Computed values

Cu2Pt5Pd5 (C2/m) | r2SCAN meta-GGA | reflectance at 450 nm 66 % | reflectance at 550 nm 71 % | reflectance at 633 nm 74 % | reflectance at 650 nm 75 %